Computed values

* a-InGaZnO$_{4}$ at a low density of 5.53 g/cm³, Ga atom (bonded to 5 O; 2.69 Å from the defect) at interstitial H (charge +1; as a hydroxyl; nearest metals Zn at 2.5 Å, In at 2.6 Å, Zn at 2.6 Å, Ga at 2.7 Å and Zn at 2.9 Å): r2SCAN (remark: such values missed their lab check; a learned potential made the glass; the structure isn't a minimum in HSE06; includes a lasting rearrangement of the glass) ⁷¹Ga quadrupolar coupling constant C_Q 18.5 MHz, electric field gradient asymmetry parameter 0.34